{"compound": "CaAc2ThAs4", "space_group": "P4/mmm", "method": "r2SCAN", "net magnetic moment [μB/atom]": 0.0}
{"compound": "hexagonal CsAs4O6Br", "space_group": "P6/mmm, #191", "method": "r²SCAN+rVV10", "net magnetic moment [μB/atom]": 0.0}
{"compound": "cubic NaThRuH6", "space_group": "F-43m, #216", "method": "PBEsol", "net magnetic moment [μB/atom]": 0.0}
{"compound": "orthorhombic K3TlO2", "space_group": "Imm2, #44", "method": "r2SCAN", "net magnetic moment [μB/atom]": 0.0}
{"compound": "NaCaHF2", "space_group": "R-3m", "method": "r2SCAN", "net magnetic moment [μB/atom]": 0.0}
{"compound": "tetragonal PbS", "space_group": "I4/m, #87", "method": "r2SCAN", "net magnetic moment [μB/atom]": 0.0}
{"compound": "cubic CsNa2As", "space_group": "Fm-3m, #225", "method": "r²SCAN+rVV10", "net magnetic moment [μB/atom]": 0.0}
{"compound": "TbRu2P2", "space_group": "I4/mmm", "method": "r2SCAN", "remark": "4f moments left out", "net magnetic moment [μB/atom]": 0.0}